With DFT-PBEsol, we obtain for PtIrRaO<sub>6</sub> (P-31m) a heat of formation of -1.22 eV per atom.
Calculations on NbWAl6 (Cmmm) with PET-OMAD-S (machine-learned potential) yield a heat of formation of -0.28 eV per atom.
Calculations on AsS<sub>2</sub> (P-3m1) with MS0 (remark: doubtful: it includes the strain energy of another functional's geometry) yield a heat of formation of 0.08 eV per atom.
Calculations on Sn<sub>3</sub>Si<sub>5</sub>C<sub>8</sub> (P3m1) with OFR2 (remark: doubtful: it includes the strain energy of another functional's geometry) yield a heat of formation of 0.63 eV per atom.
With DFT-HSE06, we obtain for InAl<sub>5</sub>As<sub>4</sub>Bi<sub>2</sub> (P3m1) (remark: doubtful: it includes the strain energy of another functional's geometry) a heat of formation of -0.32 eV per atom.
Calculations on Ti<sub>5</sub>Al<sub>15</sub>La<sub>3</sub>O<sub>37</sub> (Cc) with SCAN+rVV10 (remark: doubtful: it includes the strain energy of another functional's geometry) yield a heat of formation of -3.41 eV per atom.
Calculations on Sr2CoTaO6 (Fm-3m) with DFT-r2SCAN yield a heat of formation of -2.86 eV per atom.
With HSE06+D3(BJ), we obtain for La<sub>2</sub>OS<sub>2</sub> (P4/nmm) a heat of formation of -2.92 eV per atom.
Calculations on disilicon tritelluride (Si<sub>2</sub>Te<sub>3</sub>) (P1) with DFT-r2SCAN yield a heat of formation of 0.21 eV per atom. Experimentally, Si2Te3 (P-31c) has a formation enthalpy of -18.3 kcal/mol, or -0.159 eV/atom (mass spectrometry of vapour).
With vdW-DF2, we obtain for In<sub>2</sub>CuAu<sub>2</sub>Co (P3m1) (remark: doubtful: it includes the strain energy of another functional's geometry) a heat of formation of 0.41 eV per atom.
Calculations on TiTa<sub>2</sub>Ge<sub>3</sub>C<sub>6</sub> (P3m1) with DFT-PBEsol yield a heat of formation of 0.27 eV per atom.
Calculations on ZnHgPb<sub>3</sub>S<sub>5</sub> (R3m) with DFT-HSE06 yield a heat of formation of -0.40 eV per atom.
Calculations on UAsTe (I4/mmm) with DFT-PBEsol yield a heat of formation of -0.62 eV per atom.
Calculations on NbVO5 (P4/nmm) with DFT-r2SCAN yield a heat of formation of -2.75 eV per atom.
With DFT-PBEsol, we obtain for V<sub>3</sub>Ta<sub>5</sub>N<sub>6</sub> (C2/m) a heat of formation of -1.10 eV per atom.
Calculations on Cd<sub>3</sub>S<sub>2</sub>Se (R3m) with r2SCAN+SOC yield a heat of formation of -0.80 eV per atom.
Calculations on Cd<sub>5</sub>BeO<sub>6</sub> (P3m1) with DFT-PBEsol yield a heat of formation of -1.15 eV per atom.
Calculations on Pb<sub>3</sub>H<sub>4</sub>Br<sub>2</sub> (P-3m1) with DFT-PBEsol yield a heat of formation of -0.04 eV per atom.
Calculations on Hg<sub>3</sub>Pb<sub>2</sub>Se<sub>2</sub>Te<sub>3</sub> (C2/m) with DFT (LDA) (remark: doubtful: it includes the strain energy of another functional's geometry) yield a heat of formation of -0.26 eV per atom.
With DFT-PBEsol, we obtain for Mo2CAs (Pmm2) a heat of formation of -0.02 eV per atom.
With RPA@r2SCAN, we obtain for GaAl3BN5 (Cm) a heat of formation of -1.17 eV per atom.
With BEEF-vdW, we obtain for Co3Ru (P-6m2) a heat of formation of 0.12 eV per atom.
With LAK, we obtain for Al<sub>2</sub>Ti<sub>6</sub>O (P-3m1) (remark: doubtful: it includes the strain energy of another functional's geometry) a heat of formation of -0.90 eV per atom.
Calculations on a sheet of MgB12 with DFT-r2SCAN yield a heat of formation of 0.95 eV per atom.
With LAK, we obtain for Ga<sub>6</sub>ScMg (P4/mmm) (remark: doubtful: it includes the strain energy of another functional's geometry) a heat of formation of -0.21 eV per atom.
With DFT-PBEsol, we obtain for zinc molybdenum oxide (ZnMoO<sub>4</sub>) (I4<sub>1</sub>/a) a heat of formation of -1.77 eV per atom. As measured, ZnMoO4 (P-1) has a formation enthalpy of -1139.7 kJ/mol.
Calculations on PbHf5C3Ge3 (P3m1) with DFT-PBEsol yield a heat of formation of -0.02 eV per atom.
Calculations on Mo<sub>2</sub>HfS<sub>8</sub> (C2/m) with rev-vdW-DF2 yield a heat of formation of -0.64 eV per atom.
Calculations on TaCuTe₅ (Cmcm, #63) with DFT (LDA) yield a heat of formation of -0.12 eV per atom.
Calculations on Al<sub>5</sub>GaN<sub>5</sub>Sb (P3m1) with PET-MAD-S 1.6 (machine-learned potential) (remark: doubtful: it includes the strain energy of another functional's geometry) yield a heat of formation of -1.24 eV per atom.
Calculations on Mo<sub>2</sub>Hf<sub>5</sub> (I4/mmm) with SevenNet-l3i5 (machine-learned potential) yield a heat of formation of -0.03 eV per atom.
Calculations on MgZnHg4S6 (Cm) with PET-OMat-S+D3(BJ) (machine-learned potential) yield a heat of formation of -0.52 eV per atom.